DFT results

With HSE06//r2SCAN+rVV10, we obtain for Ge(100)-(2×1):Cl (one Cl on each dimer atom) with 3.1 Cl per nm² replaced by F (surface unit cell of 1.28 nm²) (remark: r2SCAN+rVV10 missed its lab check on level shifts) a modification-induced vacuum level shift, measured against the potential deep inside the slab of 0.34 eV.
Calculations on α-quartz SiO2(0001) after exchange of 2.8 O/nm² for Cl at a Cl:O ratio of 2:1, starting from the bare siloxane termination (surface unit cell of 1.44 nm²) with HSE06//r2SCAN+rVV10 (remark: a rebuilt layer, which a real surface needn't reach) yield a modification-induced vacuum level shift, measured against the potential deep inside the slab of 0.00 eV.
Calculations on tetragonal SrTiO3(001) (TiO2 termination), clean at the outset, carrying 0.8 adsorbed HBr per nm² (surface unit cell of 1.21 nm²) with RPBE//r2SCAN+rVV10 yield a modification-induced vacuum level shift, measured against the potential deep inside the slab of 0.66 eV.
With HSE06//r2SCAN+rVV10, we obtain for hydroxylated monoclinic ZrO2(001), with 7.5 bridging OH per nm², after replacing 1.9 OH per nm² by Br (1.07 nm² cell) a modification-induced vacuum level shift, measured against the potential deep inside the slab of 0.61 eV.
With r2SCAN+rVV10, we obtain for Cl-terminated Si0.5Ge0.5(100)-(2×1) (one Cl per dimer atom) after adsorption of 13.1 O atoms/nm² (surface unit cell of 1.23 nm²) (remark: a rebuilt layer, which a real surface needn't reach; one random arrangement of the alloy; this method missed its lab check on level shifts) a modification-induced vacuum level shift, measured against the potential deep inside the slab of -0.18 eV.
Calculations on originally adsorbate-free β-Si3N4(10-10) following uptake of 4.5 H atoms nm⁻² (surface unit cell of 1.32 nm²) with r2SCAN+rVV10 (remark: a rebuilt layer, which a real surface needn't reach) yield a modification-induced vacuum level shift, measured against the potential deep inside the slab of -0.90 eV.